Computed values

MoWN2 [P-3m1] was studied in PET-OMat-S (machine-learned potential), where its lowest optical phonon at the zone centre (negative if imaginary) equals 131.8 cm⁻¹.
Au3RbSe2 [P-3m1] ((0001) plane strained biaxially by +2.4%) was studied in PBEsol, where its lowest optical phonon at the zone centre (negative if imaginary) equals 34.31 cm⁻¹, its mean electronic relative permittivity equals 7.065 and its long-wavelength refractive index (mean over directions) equals 2.658.
Cd2STe [P3m1] ((0001) plane strained biaxially by +4.5%) was studied in Stillinger-Weber (force field), where its lowest optical phonon at the zone centre (negative if imaginary) equals 70.51 cm⁻¹.
Within SevenNet-0 (machine-learned potential), SnCaO2S [P4/mmm] is found to have a lowest optical phonon at the zone centre (negative if imaginary) of -214.5 cm⁻¹.
B2NP [P-6m2] was studied in LDA, where its lowest optical phonon at the zone centre (negative if imaginary) equals -223.2 cm⁻¹.
Within PBEsol, TiVC2 [P-6m2] is found to have a lowest optical phonon at the zone centre (negative if imaginary) of 324.7 cm⁻¹.
Within PBE+D3(BJ), wurtzite InN is found to have a lowest optical phonon at the zone centre (negative if imaginary) of 77.91 cm⁻¹.
Within PBEsol, ZrPbSr2O6 [Fm-3m] is found to have a lowest optical phonon at the zone centre (negative if imaginary) of -188.4 cm⁻¹.
MgSb2TiS6 [R3] was studied in PBEsol, where its lowest optical phonon at the zone centre (negative if imaginary) equals 64.68 cm⁻¹.
Within PBEsol, ZrSnO4 [Cmmm] (-2% biaxial strain in the (010) plane) is found to have a lowest optical phonon at the zone centre (negative if imaginary) of 78.30 cm⁻¹.
Within PBE, InBSb2 [R3m] is found to have a lowest optical phonon at the zone centre (negative if imaginary) of 44.35 cm⁻¹.
PdNa2GeO4 [P-3m1] was studied in PET-OMat-S (machine-learned potential), where its lowest optical phonon at the zone centre (negative if imaginary) equals -85.13 cm⁻¹.